Simulation summary

Task: estimate the PET-OMat-S (machine-learned potential) result for TiAg₄Te₂S₂ (space group C2, no. 5).
Answer: shear sound speed (polycrystalline) 1.595 km/s and elastic Debye temperature θD 179.7 K

Task: estimate the PBEsol result for Tl₂NaKO₂ (space group Cm, no. 8).
Answer: shear sound speed (polycrystalline) 1.391 km/s and elastic Debye temperature θD 165.7 K